At the DFT-PBEsol level, a 2D sheet of ZrBr (#166) (2L) (remark: doubtful) shows a DOS near EF (about ±0.2 eV) of 0.203 states/eV per atom. According to SevenNet-l3i5 (machine-learned potential), a neutral B monovacancy (V_B) (next to 1 As and 3 Sb) in B2SbAs (#160) (relative to the pure elements, supercell of 32 atoms) has an E_form of 0.43 eV. At the PET-MAD-S 1.6 (machine-learned potential) level, a neutral Li interstitial in GeSi7 (R3m) (32-atom cell, Si-rich) shows an E_form of -0.03 eV. According to rev-vdW-DF2, a sheet of C (R-3m) (2 layers) has a ⟨dNN⟩ of 1.423 Å, a vertical distance between the top and bottom atoms of 3.577 Å and an average layer-to-layer distance of 3.577 Å.